According to transition-state theory on optB88-vdW//r2SCAN+rVV10, SiH3(NSi2H6) adsorbed on a full inhibitor layer of (dimethylamino)trimethylsilane (bound by SiMe3(NMe2) → SiC5H14N* + ½ H2; 2.0 per nm²), less one molecule per cell, on clean (110) surface of tungsten (10 Pa gas pressure, 1.48 nm² cell) (remark: not checked against measurements; with estimated vibrations) has a log10 of the equilibrium fractional coverage by the intact molecule at 250 °C, ignoring reactions of 0.0.